crystal  symmetry  functional  remark  result
tetragonal BiPdMg2  P4/mmm, #123  r²SCAN  -  magnitude of e²qQ/h at the Pd site 58.0 MHz; max. NQR freq. (Pd) 17.4 MHz; EFG tensor eigenvalue V_zz for Bi -18.7 ×10²¹ V/m²; electric field gradient asymmetry η at the bismuth nucleus 0.00; magnitude of e²qQ/h at the Bi site 191 MHz; max. NQR freq. (Bi) 31.8 MHz
tetragonal BiAg4Ba2As3  P-4m2, #115  r²SCAN+rVV10  -  d_NN(Ag–As) 2.57 Å; d_NN(Ag–Bi) 2.85 Å; d_NN(Ba–As) 3.47 Å
CrRh2Au  P4/mmm  r²SCAN  -  imaginary part of the interband dielectric function at 0.5 eV 106; imaginary part of the interband dielectric function at 0.75 eV 79; imaginary part of the interband dielectric function at 1 eV 59; imaginary part of the interband dielectric function at 1.25 eV 55; imaginary part of the interband dielectric function at 1.5 eV 47; imaginary part of the interband dielectric function at 2 eV 33
monoclinic TaHfTe4  C2/m, #12  r²SCAN+rVV10  -  ρλ figure of merit along the worst transport axis 126 ×10⁻¹⁶ Ω m²
hexagonal Al6YGd  P-6m2, #187  r²SCAN  -  shortest Al–Al distance 2.73 Å; d_NN(Y–Al) 3.08 Å; d_NN(Gd–Al) 3.09 Å
Sc3PdPt2  P-3m1  r²SCAN  -  bare conduction-electron plasma energy E_p 5.97 eV; lowest plasmon energy 11.46 eV; plasmonic FOM (−Re ε/Im ε) at 633 nm 0.82; percentage of solar radiation absorbed by an opaque slab 36 %; daylight transmission at 10 nm thickness 53 %; hyperbolic bandwidth 0.00 eV
ZrPd  Cmcm  r²SCAN  metallic, and in good metals electrons carry most of the heat  Pugh ratio (K/G) 4.02; v_l 4.76 km s⁻¹; v_t 2.06 km s⁻¹; Debye-averaged speed of sound 2.33 km s⁻¹; θ_D 259 K; κ_min 0.69 W/mK
hexagonal Ga9Mn2Ba  P6/mmm, #191  r²SCAN  -  intensity reflection coefficient at 450 nm 57 %; intensity reflection coefficient at 550 nm 57 %; intensity reflection coefficient at 633 nm 58 %; intensity reflection coefficient at 650 nm 58 %
tetragonal Al2Cu2Pd2HfMg  P-4m2, #115  r²SCAN  -  bandgap calculated with spin–orbit coupling (SOC) 0.00 eV
rhombohedral ZnPdIr2Sc4  R-3m, #166  r²SCAN  -  Re ε_r at 633 nm wavelength -2.5; imaginary relative permittivity (2nk) at 633 nm 11
trigonal RhHgRbCl6  P312, #149  r²SCAN + SOC  -  valence-band spin splitting Δ_v 11 meV; α (VB spin splitting) 0.07 eV Å; magnitude of the conduction-band spin splitting 3 meV
tetragonal CoBa2KO4  I4/mmm, #139  r²SCAN+U  -  CBM effective mass 27.00 m_e
tetragonal ZnSrF4  I4/mcm, #140  r²SCAN  -  energy separation between the two highest valence bands 0.00 eV
V2Mo2Cr  Cmcm  r²SCAN  -  density of electronic states at ε_F 0.55 per eV per atom
Ba2PaIrS6  Fm-3m  r²SCAN  -  d_NN(Ir–S) 2.36 Å; d_NN(Pa–S) 2.58 Å; d_NN(Ba–S) 3.50 Å
triclinic C11H20N2O4  P-1, #2  r²SCAN+rVV10  -  energy separation between the two highest valence bands 0.20 eV
Pd5GaP  P4/mmm  r²SCAN  -  incompressibility 181 GPa
orthorhombic Pt4Pd3Hf  Immm, #71  r²SCAN  -  average Hf Bader charge 1.94 e; average Pd Bader charge -0.23 e; average Pt Bader charge -0.31 e
orthorhombic ReEuH9  Cmcm, #63  r²SCAN  -  hole effective mass along c 20 m_e; hole eff. mass (a direction) 21 m_e; effective mass of holes in the b direction 23 m_e
hexagonal Ni2Co3La  P6/mmm, #191  r²SCAN  -  Re ε_r at 633 nm wavelength -4.2; imaginary relative permittivity (2nk) at 633 nm 23
TiWMn2  P4/mmm  r²SCAN  -  interband ε_2 averaged over 800–2500 nm 18
cubic PdIrZrHf  F-43m, #216  r²SCAN  -  abs. cross section per particle volume (small sphere in water, 400–700 nm) 24 μm²/μm³; abs. cross section per particle volume (small sphere in water, 700–1350 nm) 4.6 μm²/μm³
tetragonal Al4Ag8Y  I4/mmm, #139  r²SCAN  -  EFG tensor eigenvalue V_zz for Y 1.39 ×10²¹ V/m²; electric field gradient asymmetry η at the yttrium nucleus 0.00; EFG tensor eigenvalue V_zz for Al -0.74 ×10²¹ V/m²; electric field gradient asymmetry η at the aluminum nucleus 0.40; magnitude of e²qQ/h at the Al site 2.61 MHz; max. NQR freq. (Al) 0.760 MHz
monoclinic TlSbB2O6  Cc, #9  r²SCAN  -  cell volume per atom 12.8 Å³ per atom